Simulation summary

Crystal, Space group, Case, Method, Remark, Result
triclinic distrontium divanadate, -, -, DFT-r2SCAN, -, magnetic moment 0.00 μB per atom
orthorhombic stannous tungstate, -, -, strained cells' stresses (r²SCAN), -, "longitudinal modulus, as AMSET was given it 140 GPa"
MgSn(BO3)2, R-3, -, the Bethe-Salpeter equation for an X-ray absorption spectrum (on r²SCAN's bands), -, cross-section at the first peak of the O K edge by the Bethe-Salpeter equation 1.05 Mb
La2Fe2Se5(041) surface, "Cmc21, no. 36", -, DFT-r2SCAN, may be polar, surface energy 0.60 J/m²
nitratine (NaNO3), R-3c, -, DFT-HSE06, -, computed band gap 5.17 eV
Y2CoAl8(112) surface, "P4/mmm, no. 123", spin-unpolarized, DFT-r2SCAN, -, surface energy 1.45 J/m²
CaSn4Te5, I4/mmm, "temperature: 300, mass of: Ca, mass: 118.7", "Boltzmann equation in r²SCAN+rVV10, with Ca's mass set to 118.7", -, "share of the lattice thermal conductivity that is tunnelling between modes at 300 K by the Boltzmann equation in r2SCAN, with one element's mass changed 21.13 %; share of the heat-carrying phonons' scattering that is by four-phonon collisions at 300 K by the Boltzmann equation in r2SCAN, with one element's mass changed 30.6 %; free path beyond which half of the heat is carried at 300 K by the Boltzmann equation in r2SCAN, with one element's mass changed 3.0 nm; lattice thermal conductivity along a at 300 K by the Boltzmann equation in r2SCAN, with one element's mass changed 1.73 W/(m K); lattice thermal conductivity along b at 300 K by the Boltzmann equation in r2SCAN, with one element's mass changed 1.73 W/(m K); lattice thermal conductivity along c at 300 K by the Boltzmann equation in r2SCAN, with one element's mass changed 0.97 W/(m K)"
molybdic oxide (MoO3), "Pbcn, no. 60", -, DFT-PBEsol, -, magnetic moment 0.00 μB per atom